First-principles data

formula  space group  theory  states at the Fermi level [per eV per atom]
V4WFe  #123  r²SCAN  0.69
AgSb2Se4  #12  r²SCAN+rVV10  0.35
BaMgAu2Ga  #119  r²SCAN  0.47
La2Ga  #62  r²SCAN  0.62